First-principles data

compound; symmetry; functional; result
Sc2MgZn2; P4/mbm; r2SCAN; "electric field gradient Vzz at Sc 2.21 ×10²¹ V/m²; electric field gradient asymmetry η at the scandium nucleus 0.62; size of the Sc NMR quadrupolar coupling CQ 11.8 MHz; frequency of the uppermost Sc NQR line 2.42 MHz; electric field gradient Vzz at Mg 1.08 ×10²¹ V/m²; electric field gradient asymmetry η at the magnesium nucleus 0.00"
tetragonal LaSc2Ir2; I4/mmm; r2SCAN; "electric field gradient Vzz at La 7.09 ×10²¹ V/m²; electric field gradient asymmetry η at the lanthanum nucleus 0.00; size of the La NMR quadrupolar coupling CQ 35.3 MHz; frequency of the uppermost La NQR line 7.57 MHz; electric field gradient Vzz at Sc 1.25 ×10²¹ V/m²; electric field gradient asymmetry η at the scandium nucleus 0.00"
monoclinic Y2Mo4O15; P21/c; r2SCAN; "electric field gradient Vzz at Y 3.96 ×10²¹ V/m²; electric field gradient asymmetry η at the yttrium nucleus 0.43"
monoclinic Ti4Cr2In5; P2/m; r2SCAN; "electric field gradient Vzz at Cr -2.93 ×10²¹ V/m²; electric field gradient asymmetry η at the chromium nucleus 0.42; size of the Cr NMR quadrupolar coupling CQ 10.6 MHz; frequency of the uppermost Cr NQR line 5.46 MHz"
monoclinic BaTe3O7; P21/c; r2SCAN; "electric field gradient Vzz at Ba 6.85 ×10²¹ V/m²; electric field gradient asymmetry η at the barium nucleus 0.14; size of the Ba NMR quadrupolar coupling CQ 39.1 MHz; frequency of the uppermost Ba NQR line 19.6 MHz"
orthorhombic TmPdZn; Pnma; r2SCAN; "electric field gradient Vzz at Pd 12.3 ×10²¹ V/m²; electric field gradient asymmetry η at the palladium nucleus 0.94; size of the Pd NMR quadrupolar coupling CQ 197 MHz; frequency of the uppermost Pd NQR line 52.6 MHz; electric field gradient Vzz at Zn -2.82 ×10²¹ V/m²; electric field gradient asymmetry η at the zinc nucleus 0.17"
monoclinic CrPSe3S; C2/m; r2SCAN+rVV10; "electric field gradient Vzz at S 16.9 ×10²¹ V/m²; electric field gradient asymmetry η at the sulfur nucleus 0.24; size of the S NMR quadrupolar coupling CQ 28.3 MHz; frequency of the uppermost S NQR line 14.3 MHz"
rhombohedral InHf4Te8; R-3m; r2SCAN+rVV10; "electric field gradient Vzz at In -1.59 ×10²¹ V/m²; electric field gradient asymmetry η at the indium nucleus 0.00; size of the In NMR quadrupolar coupling CQ 29.6 MHz; frequency of the uppermost In NQR line 4.93 MHz"
rhombohedral ScWN3; R3c; r2SCAN; "electric field gradient Vzz at Sc 2.03 ×10²¹ V/m²; electric field gradient asymmetry η at the scandium nucleus 0.00; size of the Sc NMR quadrupolar coupling CQ 10.8 MHz; frequency of the uppermost Sc NQR line 2.31 MHz; electric field gradient Vzz at W 15.0 ×10²¹ V/m²; electric field gradient asymmetry η at the tungsten nucleus 0.00"
orthorhombic YPdAu2; Pmmn; r2SCAN; "electric field gradient Vzz at Y 3.64 ×10²¹ V/m²; electric field gradient asymmetry η at the yttrium nucleus 0.26; electric field gradient Vzz at Pd 15.0 ×10²¹ V/m²; electric field gradient asymmetry η at the palladium nucleus 0.21; size of the Pd NMR quadrupolar coupling CQ 240 MHz; frequency of the uppermost Pd NQR line 71.4 MHz"
orthorhombic HfNb2Ge; Cmcm; r2SCAN; "electric field gradient Vzz at Hf -14.2 ×10²¹ V/m²; electric field gradient asymmetry η at the hafnium nucleus 0.67; size of the Hf NMR quadrupolar coupling CQ 1158 MHz; frequency of the uppermost Hf NQR line 237 MHz; electric field gradient Vzz at Ge -2.48 ×10²¹ V/m²; electric field gradient asymmetry η at the germanium nucleus 0.60"
Pd4In3Al; P4/mmm; r2SCAN; "electric field gradient Vzz at Al 0.62 ×10²¹ V/m²; electric field gradient asymmetry η at the aluminum nucleus 0.00; size of the Al NMR quadrupolar coupling CQ 2.21 MHz; frequency of the uppermost Al NQR line 0.664 MHz"
orthorhombic AuTaTe5; Cmcm; r2SCAN+rVV10; "electric field gradient Vzz at Ta -11.9 ×10²¹ V/m²; electric field gradient asymmetry η at the tantalum nucleus 0.27; size of the Ta NMR quadrupolar coupling CQ 912 MHz; frequency of the uppermost Ta NQR line 194 MHz"
orthorhombic LaNi10Si2; Immm; r2SCAN; "electric field gradient Vzz at La -8.27 ×10²¹ V/m²; electric field gradient asymmetry η at the lanthanum nucleus 0.34; size of the La NMR quadrupolar coupling CQ 41.2 MHz; frequency of the uppermost La NQR line 8.72 MHz; electric field gradient Vzz at Si -2.53 ×10²¹ V/m²; electric field gradient asymmetry η at the silicon nucleus 0.26"
trigonal BaCaMg2Ga2; P-3m1; r2SCAN; "electric field gradient Vzz at Ga 6.78 ×10²¹ V/m²; electric field gradient asymmetry η at the gallium nucleus 0.00; size of the Ga NMR quadrupolar coupling CQ 28.0 MHz; frequency of the uppermost Ga NQR line 14.0 MHz"
ScZrAl2; Amm2; r2SCAN; "electric field gradient Vzz at Sc -2.85 ×10²¹ V/m²; electric field gradient asymmetry η at the scandium nucleus 0.37; size of the Sc NMR quadrupolar coupling CQ 15.2 MHz; frequency of the uppermost Sc NQR line 3.21 MHz; electric field gradient Vzz at Zr -5.57 ×10²¹ V/m²; electric field gradient asymmetry η at the zirconium nucleus 0.93"